| Crystal | Symmetry | System | Method | Remark | Result | measured |
|---|---|---|---|---|---|---|
| P63/mmc C(0001) on Fm-3m Ir(111) | - | - | r2SCAN+rVV10 | - | ideal work of separation 0.579 J/m2; shortest nearest-neighbour distance across the interface 3.45 Å; contact potential -1.58 eV | - |
| MoTeS on Mo0.75W0.25S2 | - | - | r2SCAN+rVV10 | - | interface binding energy 17.9 meV/Å^2; interfacial distance 3.35 Å; interfacial dipole 0.0575 eV | - |
| 3C-Ag(111) deposited on rhombohedral yttrium oxyfluoride (0001) | - | - | r2SCAN+rVV10 | this method failed a lab check: work of separation | ideal work of separation 0.446 J/m2 | - |
| I41/amd ZrSiO4(110) on Fm-3m CaSe(100) | - | - | r2SCAN+rVV10 with HSE06 band edges | - | valence-band offset (ZrSiO4 minus CaSe) -3.73 eV; conduction-band offset (ZrSiO4 minus CaSe) -0.0861 eV | - |
| pyrochlore bismuth ruthenate (100) deposited on body-centered cubic tungsten(100) | - | - | r2SCAN+rVV10 | - | ideal work of separation 4.04 J/m2; shortest nearest-neighbour distance across the interface 1.90 Å; contact potential 0.444 eV | - |
| 3C-Ag(111) on monoclinic tantalum pentoxide (100) | - | - | r2SCAN+rVV10 with HSE06 band edges | this method failed a lab check: a barrier's change between two metals on one substrate | Φ_Bn 0.273 eV; Φ_Bp 4.41 eV | - |
| hexagonal gallium nitride (11-20)/t-HfO2(100) interface | - | - | r2SCAN+rVV10 with HSE06 band edges | - | valence-band offset (GaN minus HfO2) 1.86 eV; conduction-band offset (GaN minus HfO2) -1.25 eV | the interface of GaN with HfO2: valence band offset 0.3 eV (in size); the interface of HfO2 with GaN: conduction band offset 0.5 eV (in size) |
| monoclinic bismuth vanadate (010) deposited on rhombohedral Bi2GeTe4(0001) | - | - | r2SCAN+rVV10 | - | ideal work of separation 0.318 J/m2; shortest nearest-neighbour distance across the interface 3.11 Å; interfacial dipole 0.247 eV | - |
| hexagonal tantalum diboride (10-11) deposited on A15 Nb3Au(110) | - | - | r2SCAN+rVV10 | - | ideal work of separation 4.22 J/m2; shortest nearest-neighbour distance across the interface 2.17 Å; contact potential 0.401 eV | - |
| monolayer GeS on RuO2(110) | - | - | r2SCAN+rVV10 with HSE06 band edges | the sheet didn't stay whole; this method failed a lab check: a barrier's change between two contacts, against spectra | Φ_Bn 1.54 eV; Φ_Bp 0.858 eV | - |
| Co | Fm-3m | (331) surface | r2SCAN | - | γ_surf 2.72 J/m2 | Co (Fm-3m): mean surface energy 2.282 J/m² (high temperature, near melting point) |
| cubic sodium sulfide (110) deposited on cubic ScNiBi(110) | - | - | r2SCAN+rVV10 | - | ideal work of separation 1.30 J/m2; shortest nearest-neighbour distance across the interface 2.53 Å; interfacial dipole -1.30 eV | - |
| interface of GaSb0.3125As0.6875 with Al0.25In0.75As, (110) orientation, at the in-plane lattice constant of InP | - | - | HSE06 + spin-orbit coupling | - | conduction-band offset (Al0.25In0.75As minus GaSb0.3125As0.6875) -0.0115 eV; valence-band offset (GaSb0.3125As0.6875 minus Al0.25In0.75As) 0.363 eV; calculated band gap of GaSb0.3125As0.6875 0.549 eV; calculated band gap of Al0.25In0.75As 0.900 eV | - |
| Pnma NiSi(001) on P-3m1 PtTe2(0001) | - | - | r2SCAN+rVV10 | - | ideal work of separation 1.11 J/m2; shortest nearest-neighbour distance across the interface 2.40 Å; contact potential 0.228 eV | - |
| Pb3Ir/a-HfO2 stack | - | - | r2SCAN | a learned potential made the glass | workfunction of the detached gate metal 3.84 eV; unrelaxed W_ad 0.272 J/m2 | - |
| orthorhombic palladium diselenide (001) deposited on hexagonal tungsten diselenide (0001) | - | - | r2SCAN+rVV10 | - | ideal work of separation 0.347 J/m2; shortest nearest-neighbour distance across the interface 3.38 Å; interfacial dipole 0.0548 eV | - |
| trigonal tantalum hemicarbide (0001) on tetragonal thallium tetrafluoroaluminate (001) | - | - | r2SCAN+rVV10 with HSE06 band edges | this method failed a lab check: a barrier's change between two metals on one substrate | Φ_Bn 2.29 eV; Φ_Bp 2.97 eV | - |
| magnesium in contact with CdZnTe2(110) | - | - | r2SCAN | - | interfacial energy per unit area (γ_int) -0.300 J/m2 | - |
| Bi2Te2S/indium monoselenide heterobilayer | - | - | HSE06 with r2SCAN's spin-orbit shift | - | calculated band gap of InSe 2.39 eV | - |
| B1 terbium monotelluride (100) deposited on hexagonal SrAgP(10-14) | - | - | r2SCAN+rVV10 | - | shortest nearest-neighbour distance across the interface 2.84 Å; interfacial dipole 0.398 eV | - |
| WSTe/PtTeS heterobilayer | - | - | r2SCAN+rVV10 with HSE06 band edges | unreliable, as it has next to no gap; this method failed a lab check: barrier for holes | valence-band offset (PtTeS minus WSTe) -0.881 eV | - |
| interface of β-Ga2O3 with β-Ga0.75Al1.25O3, (−201) orientation, at the in-plane lattice constant of β-Al0.5Ga1.5O3 | - | - | a dielectric-dependent hybrid + spin-orbit coupling | - | conduction-band offset (β-Ga0.75Al1.25O3 minus β-Ga2O3) 1.05 eV; calculated band gap of β-Ga2O3 5.16 eV; calculated band gap of β-Ga0.75Al1.25O3 6.51 eV | - |
| face-centered cubic gold(111) on corundum-type Mg4Nb2O9(0001) | - | - | r2SCAN+rVV10 with HSE06 band edges | this method failed a lab check: a barrier's change between two metals on one substrate | Φ_Bn 2.83 eV; Φ_Bp 2.42 eV | - |
| monoclinic Ba3P14(010) deposited on tetragonal tin dioxide (110) | - | - | r2SCAN+rVV10 | - | ideal work of separation 1.26 J/m2; shortest nearest-neighbour distance across the interface 2.51 Å; interfacial dipole -1.13 eV | - |